| compound | theory | remark | Cahill-Pohl minimum thermal conductivity at 300 K [W/(m K)] | Cahill-Pohl minimum thermal conductivity at high temperature [W/(m K)] | longitudinal speed of sound [km/s] | transverse speed of sound [km/s] |
|---|---|---|---|---|---|---|
| a-Zn0.46In0.26Si0.15Mg0.13Ox | r2SCAN+rVV10 | a learned potential made the glass | 0.99 | 1.1 | 5.46 | 2.72 |